compound  space group  system  theory  remark  result
GaAs  -  potassium in an interstitial position (K_{i}), at the global minimum of its migration energy profile  r2SCAN  this method missed its lab check  principal value of the isotropic elastic dipole tensor, P, for q = +1 and EF = E_VBM (positive = expansive) 14.1 eV
reaction HCOOH* → HCO* + OH* on Ru(0001) precovered with 1.3 dmpd per nm²  -  1.59 nm² cell, dmpd: 2,4-dimethylpentadienyl  harmonic transition-state theory on RPBE//rev-vdW-DF2  any barrier to entering the layer is left out  log10 of the reactive sticking probability at 300 °C, assuming no blocking by the layer -8.9
hafnon (HfSiO4)  -  vacancy–silicon defect pair (Vac_{Hf}–Si_{Hf}), charge -4, C2 symmetry, local vibrational mode: the 3rd highest of 3 found about its light atoms, in a phonon gap  r2SCAN  -  fraction of the mode's kinetic energy localized on the defect's Si atom 0.27; kinetic energy distribution (KED) fraction for the more strongly contributing of 2 O atoms located 1.67 Å from the defect Si 0.15; fraction of the mode's kinetic energy on an O atom 1.67 Å from the defect's Si (smaller fraction of 2 such atoms) 0.15; fraction of the mode's kinetic energy on a nearby Si atom (larger contribution of 2 such atoms) 0.11; fraction of the mode's kinetic energy on a nearby Si atom (smaller contribution of 2 such atoms) 0.10; polar angle θ of the displacement relative to c (defect Si) 87 deg
Ru2Al3  I4/mmm  interstitial S, most stable site, S next to 2 Al and 4 Ru, S taken from H2S with release of H2  RPBE on rescaled r2SCAN geometries  not checked against measurements  solution energy without ZPE correction 2.51 eV; ZPE-corrected solution energy (ZPE from r2SCAN) 2.46 eV